At the BLYP level, NiAg2Si (I4/mmm) shows an enthalpy of formation of 0.30 eV/atom. At the r2SCAN+SOC level, Hf2GaBi3 (P-4m2) shows an enthalpy of formation of -0.19 eV/atom. According to DFT (LDA), ZnScTlSSe3 (P1) has an enthalpy of formation of -0.78 eV/atom. At the DFT-PBEsol level, Li5Cd4 (P-3m1) shows an enthalpy of formation of -0.25 eV/atom. At the hybrid DFT (HSE06) level, Pb2Sn2SeSTe2 (Pm) shows an enthalpy of formation of -0.41 eV/atom. At the MACE-MPA-0+D3(BJ) (machine-learned potential) level, Sn3GeS2Se6 (P3m1) shows an enthalpy of formation of -0.38 eV/atom. According to DFT (LDA), Ni2AuSn (Fm-3m) has an enthalpy of formation of -0.16 eV/atom. At the LDA+SOC level, ZrV2B2 (I4/mmm) (remark: doubtful: it includes the strain energy of another functional's geometry) shows an enthalpy of formation of -0.66 eV/atom. At the DFT-PBEsol level, CrMoRu (Imma) shows an enthalpy of formation of 0.22 eV/atom. According to BEEF-vdW, BaZnGa2Al (I-4m2) has an enthalpy of formation of -0.37 eV/atom. At the MACE-MPA-0 (machine-learned potential) level, Ca3ZnO (Pm-3m) shows an enthalpy of formation of -1.28 eV/atom. At the DFT-PBEsol level, CuAlSTe (Cc) shows an enthalpy of formation of -0.53 eV/atom.